KCo₂PdCl₈ in P1̄, No. 2 by r2SCAN+U+rVV10 → effective mass of holes at an angle of 21° to [11̄1̄] 1.5 m0, effective mass of holes at an angle of 22° to [110] 4.2 m0, effective mass of holes at an angle of 8° to [11̄1] 4.9 m0
Ba₄AlIr₂O₁₀ in Cmc2₁, No. 36 by DFT (r2SCAN) → a-axis hole effective mass 1.9 m0, effective mass of holes in the c direction 4.5 m0, hole mass along the b-axis 6.8 m0
K₂Zn₄Mn₂Si₄O₁₅ in Imm2, No. 44 by r2SCAN+U → hole mass along the b-axis 8.0 m0, a-axis hole effective mass 25 m0
Mg2B2O5 in P21/c by DFT (r2SCAN) → hole effective mass at 12° from the a axis 14 m0, hole effective mass at 12° from the normal to the ab plane 16 m0, hole mass along the b-axis 44 m0
CuSeO3·2H2O in P212121 by DFT (r2SCAN) → effective mass of holes in the c direction 5.8 m0, a-axis hole effective mass 34 m0, hole mass along the b-axis 43 m0
Ba₄AsPCl₂ in P2/m, No. 10 by r2SCAN+rVV10 → hole mass along the b-axis 1.4 m0, m_h at 4° to the (100) plane normal 4.5 m0, hole effective mass at 4 degrees from the crystallographic c direction 11 m0
Sr3Pa2MgP6 in C2/m by r2SCAN+rVV10 → hole mass along the b-axis 1.5 m0, hole effective mass at 15° from the a axis 1.6 m0, hole effective mass at 15° from the normal to the ab plane 4.1 m0
Rb₂BaNpS₄ in P2/m, No. 10 by r2SCAN+rVV10 → a-axis hole effective mass 1.2 m0, hole mass along the b-axis 1.9 m0, out-of-plane hole effective mass (⊥ ab) 7.4 m0
TiNb₂O₇ in Cm, No. 8 by DFT (r2SCAN) → hole mass along the b-axis 4.5 m0
Er₃GaS₆ in Cmc2₁, No. 36 by DFT (r2SCAN) → a-axis hole effective mass 0.36 m0, effective mass of holes in the c direction 0.93 m0, hole mass along the b-axis 37 m0
ZnMoPoO₆ in P2₁2₁2, No. 18 by r2SCAN+rVV10 → hole mass along the b-axis 2.6 m0, effective mass of holes in the c direction 3.2 m0, a-axis hole effective mass 4.2 m0
RbGeP in Cm, No. 8 by r2SCAN+rVV10 → hole effective mass at 12° from the normal to the ab plane 2.6 m0, hole mass along the b-axis 7.4 m0, hole effective mass at 12° from the a axis 7.5 m0
ordered K₀.₅Na₀.₅FeCl₄ in C2/m, No. 12 by r2SCAN+U+rVV10 → hole mass along the b-axis 3.9 m0, m_h* (⊥ bc plane) 6.9 m0, effective mass of holes in the c direction 25 m0
CsTlSnBr6 in P312 by r2SCAN+rVV10 → hole eff. mass (ab plane) 5.1 m0, effective mass of holes in the c direction 6.7 m0
Zn₂SnS₄ in P4̄2m, No. 111 by DFT (r2SCAN) → hole eff. mass (ab plane) 1.0 m0, effective mass of holes in the c direction 0.83 m0
CaHf₁₅O₃₁ in P1, No. 1 by DFT (r2SCAN) → effective mass of holes at an angle of 8° to [110] 1.7 m0, hole effective mass at 7° from the normal to the ab plane 6.2 m0, effective mass of holes at an angle of 3° to [11̄0] 14 m0
SrFePuO₆ in P3̄1c, No. 163 by r2SCAN+U → hole eff. mass (ab plane) 5.5 m0, effective mass of holes in the c direction 16 m0
Na₂Y₃AgSe₆ in C2/m, No. 12 by r2SCAN+rVV10 → effective mass of holes at an angle of 13° to [101̄] 0.52 m0, effective mass of holes at an angle of 13° to [101] 0.90 m0, hole mass along the b-axis 0.93 m0
C₁₇H₁₈N₂O in P2₁, No. 4 by r2SCAN+rVV10 → hole mass along the b-axis 5.5 m0, hole effective mass at 6 degrees from the crystallographic c direction 48 m0
ordered Cs₀.₅K₀.₅PbCl₃ in R3, No. 146 by r2SCAN+rVV10 → hole eff. mass (ab plane) 0.43 m0, effective mass of holes in the c direction 0.48 m0
AgPbSF in P4/nmm, No. 129 by DFT (r2SCAN) → hole eff. mass (ab plane) 0.59 m0, effective mass of holes in the c direction 20 m0
Ca2MoO4 in Pbca by r2SCAN+U → hole mass along the b-axis 2.3 m0, a-axis hole effective mass 2.4 m0
Rb₃Sm₂ErTe₆ in C2/m, No. 12 by r2SCAN+rVV10 → a-axis hole effective mass 0.38 m0, hole mass along the b-axis 0.38 m0, out-of-plane hole effective mass (⊥ ab) 2.5 m0
TlCuPu₂Se₄ in Cmcm, No. 63 by r2SCAN+rVV10 → effective mass of holes in the c direction 1.4 m0, a-axis hole effective mass 1.5 m0
RbZnPuSe₃ in Cmcm, No. 63 by r2SCAN+rVV10 → effective mass of holes in the c direction 0.43 m0, a-axis hole effective mass 2.5 m0
BiGa3(BO3)4 in R32 by DFT (r2SCAN) → hole eff. mass (ab plane) 1.6 m0, effective mass of holes in the c direction 5.7 m0
Ag₃MoO₃F₃ in R3, No. 146 by DFT (r2SCAN) → hole eff. mass (ab plane) 2.6 m0
ordered Cs₀.₅Li₃.₅P₂O₇ in P1̄, No. 2 by DFT (r2SCAN) → m_h at 21° to the (100) plane normal 10 m0, effective mass of holes at an angle of 13° to [110] 19 m0
BaSrSi4O4N4 in P1 by DFT (r2SCAN) → effective mass of holes at an angle of 4° to [011] 2.0 m0, effective mass of holes in the [011̄] direction 3.4 m0, m_h at 4° to the (100) plane normal 15 m0
C28H34N4O4 in P-1 by r2SCAN+rVV10 → m_h at 22° to the (100) plane normal 2.5 m0, effective mass of holes at an angle of 14° to [11̄1̄] 21 m0
CaMgNp₂O₈ in Cmmm, No. 65 by DFT (r2SCAN) → a-axis hole effective mass 16 m0, effective mass of holes in the c direction 39 m0, hole mass along the b-axis 42 m0
Rb₂USCl₅ in I4mm, No. 107 by r2SCAN+U → hole eff. mass (ab plane) 7.6 m0, effective mass of holes in the c direction 2.3 m0